[r2SCAN meta-GGA] hexagonal PdSn in P63/mmc, (11-20) facet, film thickness 8.1 Å: γ_surf = 1.10 J/m^2
[MACE-MPA-0 (machine-learned potential)] Pr2CuO4 in I4/mmm, (100) surface, 7.8 Å film: γ_surf = 0.99 J/m^2
[SCAN+rVV10] tetragonal Zr2Rh2Ag in P4/mbm, (100) facet, film thickness 11.2 Å (remark: doubtful): near-Fermi-level density of states (DOS, window half-width ≈ 0.2 eV) = 0.799 states/eV per atom
[SG4] monoclinic Ag5Cu6Al in Cm, Ag_Cu (q = 0) defect (site 1 of 6), 36-site supercell (remark: doubtful): near-Fermi-level density of states (DOS, window half-width ≈ 0.4 eV) = 0.279 states/eV per atom
[mBEEF] SrCa2YSe4 in P2/m, neutral Sr interstitial, 32-atom cell: near-Fermi-level density of states (DOS, window half-width ≈ 0.4 eV) = 0.324 states/eV per atom
[WC] tetragonal MoRh3Al2 in P4/mmm, (110) facet, film thickness 8.1 Å: near-Fermi-level density of states (DOS, window half-width ≈ 0.2 eV) = 0.644 states/eV per atom
[HSEsol] tetragonal LaInOSe2 in P4/nmm, (100) facet, film thickness 8.2 Å: calculated band gap Eg = 2.30 eV
[rVV10] epsilon-indium monoselenide, Sc_Se defect (site 2 of 2), 1 of 16 replaced (remark: doubtful): total spin moment ms of the cell = 0.333 Bohr magnetons, maximum site-projected spin moment = 0.133 Bohr magnetons
[DFT (PBEsol)] rhombohedral FeGa in R-3m, Li_Fe defect (site 1 of 3), 1 of 13 replaced: near-Fermi-level density of states (DOS, window half-width ≈ 0.4 eV) = 0.721 states/eV per atom, spin polarization near the Fermi level = -39.09 %, total spin moment ms of the cell = 21.8 Bohr magnetons, maximum site-projected spin moment = 2.099 Bohr magnetons
[r2SCAN meta-GGA] hexagonal Ti6CoIn2 in P-62m, Sn_In defect, 1 of 6 replaced: substitution energy E_sub = -0.69 eV
[DFT (PBEsol)] tetragonal ordered LaGa0.5Al3.5 in P-4m2, Tl_Al defect (site 3 of 5), x_Tl = 2.86%: cell parameter a = 4.352 Å, c-axis lattice parameter = 11.03 Å, mean distance between the dopant and its 4 nearest neighbours = 2.726 Å, lattice volume change on a per-atom basis = 1.087 %
[r2SCAN meta-GGA] trigonal Cs2MgCrH6 in P-3m1: maximum site-projected spin moment = 2.019 Bohr magnetons
[r2SCAN meta-GGA] monoclinic Ga4AlAs2Sb3 in Cm, Si_Sb defect (site 3 of 3), 1 of 9 replaced: cell parameter a = 13.88 Å, b-axis length = 4.168 Å, c-axis lattice parameter = 10.25 Å, mean distance between the dopant and its 4 nearest neighbours = 2.416 Å, lattice volume change on a per-atom basis = -1.856 %
[DFT (PBEsol)] LaRu2Ga3 in P6/mmm, neutral Ru vacancy, 36-atom cell, from the pure elements: E_f = 0.61 eV
[HSE06 hybrid DFT] monoclinic HfZr4MoN6 in Pm, V_N (q = 0) defect (next to 1 Hf and 5 Zr), 24-site supercell: near-Fermi-level density of states (DOS, window half-width ≈ 0.4 eV) = 0.314 states/eV per atom
[MACE-MPA-0 (machine-learned potential)] orthorhombic WMo2Ge4Si2 in Fmm2, (110) facet, film thickness 8.0 Å: γ_surf = 1.73 J/m^2
[r2SCAN+SOC] tetragonal Pt4AuCu in P4/mmm, (110) facet, film thickness 5.9 Å: WF = 5.43 eV
[r2SCAN meta-GGA] tetragonal Ni2CuIn in I-4m2: near-Fermi-level density of states (DOS, window half-width ≈ 0.2 eV) = 0.554 states/eV per atom, Fermi-surface average of vF = 5.130 10⁵ m/s
[r2SCAN+SOC] TiTaNi2Si2 in Amm2, neutral Ti vacancy, 24-atom cell: near-Fermi-level density of states (DOS, window half-width ≈ 0.4 eV) = 0.642 states/eV per atom
[DFT (PBEsol)] tetragonal Ru4Ir5 in I4/mmm: volume per atom = 13.7 Å³/atom
[DFT (PBEsol)] CuAl5 in P-3m1, Ge substituting for Al (site 3 of 3), 1 in 20: near-Fermi-level density of states (DOS, window half-width ≈ 0.4 eV) = 0.390 states/eV per atom
[TM] rhombohedral LaNiSi2 in R-3m, (11-20) facet, film thickness 7.8 Å: near-Fermi-level density of states (DOS, window half-width ≈ 0.2 eV) = 0.415 states/eV per atom
[WC] rhombohedral NaNCO in R3m: calculated widest band gap in the vicinity of the Fermi level = 4.538 eV, calculated gap between the highest occupied and lowest unoccupied levels = 4.538 eV
[DFT (PBEsol)] tetragonal RuRh2Al3 in P4/mmm, V_Al (q = 0) defect (14-fold site), vs. pure elements, 24 atoms/cell: E_f = 4.22 eV
[HSE06 hybrid DFT] tetragonal La2ScAg in P4mm, (110) facet, film thickness 20.1 Å (remark: doubtful: it includes the strain energy of another functional's geometry): γ_surf = 0.75 J/m^2
[HSE06 hybrid DFT] tetragonal ordered Zr0.5Ti0.5O2 in I41md, (110) facet, film thickness 9.4 Å: average nearest-neighbour interatomic distance = 1.882 Å, height difference between the highest and lowest nuclei in the film = 9.028 Å, separation of the closest pair of atoms = 1.792 Å
[r2SCAN meta-GGA] orthorhombic W3B in Cmcm, (010) facet, film thickness 9.2 Å: γ_surf = 3.29 J/m^2
[r2SCAN meta-GGA] tetragonal TaCoNi in I4mm, (100) facet, film thickness 4.7 Å (remark: doubtful: it includes the strain energy of another functional's geometry): γ_surf = 3.05 J/m^2
[SOGGA11] tetragonal In5P2AsSb2 in I-4m2, Pb_In defect (next to 2 P and 2 Sb), 1 of 25 replaced (remark: doubtful: the k-mesh, or the interpolation on it, may be too coarse): substitution energy E_sub = 0.95 eV
[DFT (PBEsol)] ZrGe3, (001) surface slab, about 10 Å thick, with scandium in place of the outermost zirconium: near-Fermi-level density of states (DOS, window half-width ≈ 0.2 eV) = 0.432 states/eV per atom
[r2SCAN+D3(BJ)] monoclinic copper sulfate in P21/m, ultrathin sheet, 3 monolayers (remark: not the ground state; doubtful): orientationally averaged effective hole mass (harmonic average) = 3.229 mₑ
[r2SCAN meta-GGA] tetragonal Ba2UCuO6 in I4/m, (100) facet, film thickness 8.5 Å: γ_surf = 1.00 J/m^2